Computed values

r2SCAN+rVV10 run on H interstitial near the amorphous HfO2/monolayer WSe2 interface, 0.4 Å into monolayer WSe2 from interface 2, bonded to 1 O in charge state +1 and to 1 Hf in charge state -1 (remark: one site in one model; one charge is only metastable; its depth differs with its charge; the same calculation in HSE06 missed its lab check) finished: E(+1/0) − E_v, 1L-WSe2 = 3.08 eV, E(+1/-1) − E_v, 1L-WSe2 = 1.79 eV